compound & case & theory & remark & result \\
\hline
clean monoclinic HfO₂(-111) & ordered monolayer of the thiol C6H5F9S (R-SH → RS* + H*, R = 1H,1H,2H,2H-perfluorohexyl, H* on a surface anion) & optB88-vdW on rev-vdW-DF2 geometries & not checked against measurements; a small difference, which magnifies errors; at one density or more, protons moved, so the layer isn't quite the equation's product & reaction energy per added molecule (on going from 2.29 to 3.44 per nm², negative if favourable) -1.5 eV \\
lone In atom on a substrate-free pristine hexagonal bilayer SiO₂ membrane & - & RPBE on r²SCAN+rVV10 geometries & not checked against measurements & barrier to pass through the sheet from where it lands 2.26 eV \\
formation of Ti(NH₂)* and CH₃CH(CH₃)O* from Ti(CH₃CH(CH₃)O)(NH₂)* on TiN(100) terminated by both N and Ti atoms & - & optB88-vdW//rev-vdW-DF2 & this method puts whole depositions too far uphill & reaction energy (each species adsorbed separately) 1.79 eV \\
amorphous SiC:H with a hydrogen content of 42 at.% (simulation cell Si₄₀C₄₄H₆₀) & one HF molecule, TS at the bottleneck of a single cell, center 1.34 Å from the nearest atom of the guest-free glass, closest contact d(H···H) = 1.24 Å & r²SCAN+rVV10 & the glass is a bond-switching model & Bader charge of the molecule -0.09 e; bond length in the molecule 0.963 Å; largest displacement of an atom of the glass 1.08 Å; strain energy of the glass 0.22 eV \\